Calculated properties

Task: estimate the LDA result for Al₂PbMn (I4/mmm, no. 139).
Answer: atomic volume 17.2 Å³ per atom

Task: estimate the r2SCAN result for Ba₄Ge₃O₁₀ (I4/mmm, no. 139) ([110] axis strained uniaxially by -1.5%).
Answer: elastic strain energy 2.482 meV atom⁻¹ and applied uniaxial stress (σ > 0 for tension) -4.076 GPa

Task: estimate the PBEsol result for ZnNiCu (Imma) (on the lattice of MgNiCu).
Answer: density of states N(E) averaged over approximately E_F ± 0.2 eV 0.678 states/eV per atom, unscreened plasma energy averaged over polarisation directions 5.353 eV and product of resistivity and electron mean free path, averaged over directions 8.245 10⁻¹⁶ Ω m²

Task: estimate the SevenNet-l3i5 (machine-learned potential) result for CuRhTe₄ (P2/m, no. 10) ([100] axis strained uniaxially by -1.6%).
Answer: elastic strain energy 0.806 meV atom⁻¹ and applied uniaxial stress (σ > 0 for tension) -0.633 GPa